First-principles data

When Ti(CH3NCH2)(N(CH3)2)Cl2 adsorbed on Si-terminated C54-TiSi2(111) is calculated with rev-vdW-DF2, the nearest-neighbour Ti_ads–Si_surf distance is 2.57 Å, the shortest bond from adsorbate Ti to surface Ti is 3.06 Å, the nearest-neighbour C_ads–Si_surf distance is 1.94 Å, the nearest-neighbour C_ads–Ti_surf distance is 2.58 Å, the nearest-neighbour N_ads–Si_surf distance is 1.82 Å and the nearest-neighbour Cl_ads–Ti_surf distance is 2.62 Å.